Computed values

[r²SCAN] Ta [Im-3m, No. 229], B bound to a monovacancy, nearest neighbors of B: 9 Ta: minimum B-Ta distance = 2.51 Å, B–vacancy distance (vacancy on the nearest ideal Ta site) = 0.62 Å